Computed values

## clean Mo(110), C atom (in C6H5S; bonded to H and 2 C, and to 2 Mo of the surface) of reacted PhSH (split into C6H5S (on Mo) and H (on Mo)), adsorption density 0.89 nm⁻²
PBEsol ΔSCF on r2SCAN+rVV10 geometries results
remark: not checked against measurements; other products may be lower
core-level C 1s binding-energy shift (relative to C bonded to H and 2 C in gaseous PhSH, 1.39 and 1.39 Å from its heavy neighbours, after adding the adsorbate-free surface's work function): -0.77 eV

## α-cristobalite SiO2(101) slab with single (Q3) silanols at a coverage of 4.9 nm⁻², C atom (in C6H15HfN2; bonded to 3 H and N; one of 2 alike) of the adsorbed product of the step O-Hf(NEtMe)3* → O-Hf(NEtMe)(NMeCHMe)* + HNEtMe (earlier: Hf(NEtMe)4 binds at O-H and loses NEtMe as HNEtMe), adsorption density 0.61 nm⁻²
r2SCAN ΔSCF on r2SCAN+rVV10 geometries results
remark: not checked against measurements; the product may have lower forms
C 1s core-level shift relative to C bonded to 3 H and one N in gas-phase Hf(NEtMe)4: -0.23 eV
initial-state component of the C 1s XPS chemical shift relative to carbon bonded to 3 H and N in gaseous tetrakis(ethylmethylamido)hafnium: 0.12 eV
final-state term ΔE_final of the C 1s binding-energy shift from C with 3 H and one N as nearest neighbours in Hf(NEtMe)4 vapour: -0.35 eV